Within DFT (LDA), a (1 1 0)-oriented surface of PtRhMo (I4mm) (9.7 Å thick film) is found to have a work function of 5.2 eV.

Within DFT-r2SCAN, a (112̄0)-oriented surface of Sn₃TiSr (P6₃/mmc) (10.4 Å thick film) is found to have a work function of 4.1 eV.